Simulation summary

Hf<sub>3</sub>C<sub>2</sub>N [#139] / LDA / volume 11.6 Å³/atom
half-Heusler PtHfGe, +2.4% biaxial strain in the (111) plane / PBEsol on HSE06 bands + SOC / μ<sub>n</sub> (directional avg., T = 300 K) 57.81 cm² V⁻¹ s⁻¹ / mean μ<sub>e</sub> in the strained plane at room temperature 63.97 cm² V⁻¹ s⁻¹ / μ<sub>e</sub>,⊥(300 K) along the strain-plane normal 45.50 cm² V⁻¹ s⁻¹ / μ<sub>p</sub> at room temperature (isotropic average) 389.3 cm² V⁻¹ s⁻¹ / hole mobility at room temperature averaged over directions in the strained plane 255.0 cm² V⁻¹ s⁻¹ / hole mobility perpendicular to the strained plane at room temperature 657.9 cm² V⁻¹ s⁻¹
Al<sub>3</sub>PAs<sub>2</sub> [#119], +1% biaxial strain in the (001) plane / SG4 / volume 22.1 Å³/atom
AlRuGa [Pmmm] / PBEsol / E<sub>form</sub> -0.40 eV atom⁻¹